Simulation summary

Calculations on Pt7Co2 (space group Fmmm) with HSE yield a magnetic moment of 0.7 μB per atom.

With HSE, we obtain for Ni8Pt (space group I4/mmm) a magnetic moment of 0.8 μB per atom.

With r²SCAN, we obtain for MnTlOSe (space group P4/nmm) a magnetic moment of 1.0 μB per atom.

With BEEF-vdW, we obtain for MoV2NiO6 (space group R3) (remark: not the ground state) a magnetic moment of 0.1 μB per atom.

With r²SCAN, we obtain for Pd8Fe (space group I4/mmm) a magnetic moment of 0.7 μB per atom.

Calculations on Al2PtCo3Ir2 (space group Pmmm) (+1% biaxial strain in the (001) plane) with HSE yield a magnetic moment of 0.9 μB per atom.

Calculations on NbMnS4 (space group P2/m) (on the lattice of NbWS4) with r2SCAN+D3(BJ) yield a magnetic moment of 0.5 μB per atom.

With WC, we obtain for WCoSr2O6 (space group Fm-3m) (+1.6% biaxial strain in the (001) plane) a magnetic moment of 0.3 μB per atom.

Calculations on Cr4HfSe8 (space group P-3m1) with r²SCAN yield a magnetic moment of 0.9 μB per atom.

With PBEsol+SOC, we obtain for TiMnCo6 (space group P4/mmm) (+1.5% biaxial strain in the (001) plane) (remark: doubtful) a magnetic moment of 0.3 μB per atom.

Calculations on CuPtCe2Mg4 (space group Amm2) (+3.38% shear strain between [100] and [010]) with mBEEF yield a magnetic moment of 0.3 μB per atom.

With AM05, we obtain for LiMgCoPb (space group F-43m) (on the lattice of LiMgPtPb) a magnetic moment of 0.2 μB per atom.

With PBEsol+SOC, we obtain for CdMnSc2C (space group P4/mmm) a magnetic moment of 0.0 μB per atom.

With HSE, we obtain for Ni5PtPdCo2 (space group P-1) (P-1 order with 100% unlike pairs) a magnetic moment of 1.0 μB per atom.

Calculations on Co7Zr (space group P-6m2) with MS-PBEl yield a magnetic moment of 1.2 μB per atom.

With r²SCAN, we obtain for NbTiCrN3 (space group P3m1) (+2.25% biaxial strain in the (10-10) plane) a magnetic moment of 0.4 μB per atom.

With SOGGA, we obtain for V2KBr6 (space group P-31m) (spins alternating (11-20) planes) a magnetic moment of 0.0 μB per atom.

With N12, we obtain for Fe7Hf2 (space group C2/m) (+3.38% shear strain between [100] and [010]) a magnetic moment of 1.5 μB per atom.

With GGA-PBEsol, we obtain for AlMn3Ta2 (space group P4/mmm) (-3.6% biaxial strain in the (110) plane, other dimensions held) a magnetic moment of 0.2 μB per atom.

Calculations on MnCa2O3 (space group Immm) (+2.4% uniaxial strain along [010]) with r²SCAN yield a magnetic moment of 0.0 μB per atom.

With MGGAC, we obtain for EuOBr (space group P4/nmm) (+2.4% uniaxial strain along [001], other dimensions held) a magnetic moment of 2.0 μB per atom.

With r²SCAN, we obtain for Ni2UGe2 (space group I4/mmm) (remark: not the ground state) a magnetic moment of 0.7 μB per atom.

With GGA-PBEsol, we obtain for rock-salt NiO (spins alternating (001) planes) a magnetic moment of 0.0 μB per atom.

With mBEEF, we obtain for ordered AmOBr0.5Cl0.5 (space group P4mm) a magnetic moment of 2.0 μB per atom.